1. Mg5Cu, (10-10) film, about 9 Å thick ({11-20} on the underlying hexagonal axes), with In for the outermost Mg: HSE06 density of states within about 0.2 eV of the Fermi level 0.356 states/eV per atom
2. CoSn4 in #125, (1 0 0) facet, t_film = 6.2 Å: r2SCAN+SOC surface energy 0.34 J/m2
3. Cs2CaH4 in #139, neutral native calcium interstitial (Ca_{i}), 35 atoms per supercell, pure elements as reference: r2SCAN formation energy 2.73 eV
4. alpha-TeO2 in #92: DSH calculated widest gap near the Fermi level 4.844 eV, calculated gap between filled and empty levels 4.844 eV [measured: optical gap = 3.5 eV]
5. Zr6PS9Te2, 2D slab, closely spaced dopants: PBEsol (remark: doubtful) ionization potential 5.74 eV
6. Ba2MgAu in #160: GAM density of states within about 0.4 eV of the Fermi level 1.026 states/eV per atom
7. KNa2Sb in #225: LDA (VWN) calculated band gap 0.64 eV [measured: band gap = 1.0 eV (cubic, p-type photocathode)]
8. BaSrPo2 in #123: r2SCAN bulk modulus 29 GPa
9. LaYS3 in P21/m, (110) surface, 10.6 Å film: r2SCAN electron affinity 4.24 eV
10. Pd6Cu2Ge in #189: r2SCAN calculated band gap 0.00 eV
11. FrMnSb in #129, neutral native francium interstitial (Fr_{i}), calculated in a cell of 24 atoms: r2SCAN largest shift of a host atom 0.651 Å
12. Sc4Co6InGa in #164: HSE06 (remark: doubtful: it relaxed to a cell whose proportions differ from the given one's by over 8%) calculated band gap 0.00 eV
13. LiAg3I4 in I-42m, neutral Ag vacancy (site 2 of 2), 32-atom cell, from the pure elements: r2SCAN+D3(BJ)-ATM+SOC (remark: doubtful: it includes the strain energy of another functional's geometry) formation energy 0.83 eV
14. HfZrO4 in #109, neutral copper interstitial defect (Cu_{i}), calculated in a cell of 24 atoms: PBEsol+U net spin moment of the cell 0.970 μB, largest spin moment on one atom 0.179 μB
15. Nb2O5 in #2: evGW0@PBEsol calculated band gap 4.10 eV [measured: Nb2O5 (phase not stated): band gap = 3.48 eV]
16. IrCo2 in #187, (11-20) facet, t_film = 3.9 Å: PBEsol (remark: not the ground state) work function 4.73 eV